First-principles data

At the DFT (PBEsol) level, hexagonal B8MgSc3 (space group P6/mmm) shows a B_0 of 188 GPa.